Calculated properties

Ba4OI3Cl3 [P63mc, No. 186]
functional: r²SCAN+rVV10
V/N: 34 Å³ per atom

Y2GeI2 [R-3m, No. 166], temperature: 600, doping: 20
functional: a relaxation time of 10 fs in r²SCAN with spin-orbit coupling
doping-optimized n-type power factor at 600 K for a 10 fs scattering time: 44.4 μW/(cm K²)
p-type PF_max (600 K, τ = 10 fs): 15.8 μW/(cm K²)

TaTiInO6 [Pna21, No. 33]
functional: r2SCAN
static ε_r: 24

LiSbO3 [Pnna, No. 52]
functional: r2SCAN
K_0: 116 GPa

Ca5Ge5H2Br14 [P3m1, No. 156]
functional: HSE06 with spin-orbit coupling
calculated electronic band gap: 1.1 eV

NaCa2Cu6Ge6 [I4/mmm]
functional: PBEsol
formation energy per atom: -0.3 eV atom⁻¹

Li5AsS4Cl2 [Amm2, No. 38]
functional: at 0 K, r²SCAN
largest clamped electro-optic coefficient: 4.96 pm/V
maximum clamped n³r/ε (ε along the applied field): 3.91 pm/V
n³r^S in the optimum orientation: 38.5 pm/V

YKI3 [P63, No. 173]
functional: r²SCAN+rVV10
net spin moment: 0.0 μ_B/atom

rosiaite (PbSb2O6)
functional: r²SCAN, averaged at 300 K
average hole effective mass: 0.73 m0

CsTiO4B [P3, No. 143]
functional: r2SCAN
formation energy per atom: -2.8 eV atom⁻¹

VTaH4 [P4/mmm, No. 123], element: H
functional: PET-OMat, harmonic, on a structure that the potential relaxed and DFT didn't
lowest zone-center optical phonon frequency (MLIP, imaginary shown as negative): 160 cm^-1
ML-potential frequency of the top Gamma-point phonon excluding the LO shift: 1411 cm^-1
lowest cell-doubling zone-boundary phonon frequency (MLIP, imaginary modes shown as negative): 70 cm^-1
wavenumber of the largest imaginary mode from a machine-learned force field (written as negative, 0 if absent): 0 cm^-1
maximum phonon frequency (machine-learning potential): 1468 cm^-1
⟨ω_ph⟩ (ML potential): 891 cm^-1

SnCdSeBr2 [Cmcm, No. 63], gap: HSE06, wavelength: 589, thickness: 500
functional: r²SCAN with independent particles and HSE06's gap, at 589 nm
sub-direct-gap refractive index n(589 nm): 2.55
double refraction at 589 nm (if that is longer than the direct-gap wavelength): 0.096

BaGe4Si2 [Cmcm, No. 63]
functional: r²SCAN+rVV10
ρ: 5.27 g/cm³
formation energy ΔE_cp relative to the most competing phases: 118 meV/atom
cohesive energy per atom: 4.17 eV atom⁻¹
total density of states (TDOS) at E_F: 0.26 per eV per atom

VYSr2O6 [P21/c, No. 14]
functional: r2SCAN
ρ: 5.18 g/cm³
formation energy ΔE_cp relative to the most competing phases: 115 meV/atom
cohesive energy per atom: 6.13 eV atom⁻¹

Pt4Re [I4/m, No. 87]
functional: r2SCAN
majority-minus-minority spin polarisation of the current: 0.0 %
ħω_p (minimum over directions): 3.73 eV
ħω_p (largest principal component): 4.47 eV
resistivity scaling figure of merit ρ_0 × λ: 13.3 10⁻¹⁶ Ω m²
ρ_0λ along the optimal transport axis: 10.7 10⁻¹⁶ Ω m²
ρ × λ (worst-case axis): 15.2 10⁻¹⁶ Ω m²

Ca2MoN3 [P-1]
functional: r²SCAN+rVV10
formation energy per atom: -1.1 eV atom⁻¹